Simulation summary

* reaction ScCp3(g) + 3/2 [AlCl3]2(g) + 6 H2(g) → Al3Sc(s) + 3 CpH(g) + 9 HCl(g): ωB97M-V with measured sublimation enthalpies and rev-vdW-DF2's formation energy of the solid (remark: this method missed its lab check) ΔH_298K for the reaction 12.92 eV